DFT results

Q: What does PBE give for monoclinic SnGe2O6 (space group C2)?
A: The V/N is 15.6 Å3/atom.